According to r2SCAN meta-GGA, a (02-3)-oriented Ga4Al5BiSb6As2 surface (space group P1, triclinic) has a surface energy σ of 0.6 J/m². According to r²SCAN+rVV10, a (051)-oriented CuMgHg2GaTe5 surface (space group C222_1, orthorhombic) has a surface energy σ of 0.4 J/m². At the r2SCAN meta-GGA level, the (3-1-21) surface of Zn2SiO4 (space group R-3) shows a surface energy σ of 1.2 J/m². According to r2SCAN meta-GGA, a (211)-oriented Ca3Co4Ge4 surface (space group I-43m, cubic) has a surface energy σ of 1.3 J/m².